[PBEsol] As4S5Se, nanosheet: electron affinity = 3.45 eV
[PBE] YScAlN3 (P3m1), (11-20) surface, 8.0 Å film: electron affinity = 2.38 eV
[PBE] tetragonal O2Sn (I-42d, No. 122), (1 1 0) surface, 10.3-Å-thick slab: electron affinity = 6.07 eV; vs experiment: O2Sn (P42/mnm): electron affinity 4.9 eV
[PBEsol] alpha-quartz GeO2 (P3221, No. 154), (0001) surface, 9.6-Å-thick slab: electron affinity = 5.06 eV
[PBEsol] tetragonal AgAlTe2 (I-42d, No. 122), (1 1 0) surface, 13.2-Å-thick slab: electron affinity = 3.95 eV
[PBE] B2NP (R3m), (11-20) surface, 5.8 Å film: electron affinity = 4.21 eV
[PBE] wurtzite HgTe, (10-10) surface, 15.9-Å-thick slab: electron affinity = 4.59 eV; vs experiment: HgTe (F-43m): electron affinity 5.5 eV
[r²SCAN+rVV10] rhombohedral GaN4ScY2 (R3m, No. 160), (11-20) surface, 8.2-Å-thick slab: electron affinity = 2.27 eV